## Pd3Si (Pnma), temperature: 300, doping: 20
scattering in proportion to the density of states in r²SCAN with spin-orbit coupling results
n-type Seebeck coefficient S (n = 10²⁰ cm⁻³, T = 300 K, scattering rate ∝ DOS): -1 μV/K
thermopower at p = 10²⁰ cm⁻³ and T = 300 K with a scattering rate proportional to the density of states: -1 μV/K

## Cd2SiTe4 (I-42m), temperature: 300, doping: 20
scattering in proportion to the density of states in r²SCAN with spin-orbit coupling results
n-type Seebeck coefficient S (n = 10²⁰ cm⁻³, T = 300 K, scattering rate ∝ DOS): -67 μV/K
thermopower at p = 10²⁰ cm⁻³ and T = 300 K with a scattering rate proportional to the density of states: -3 μV/K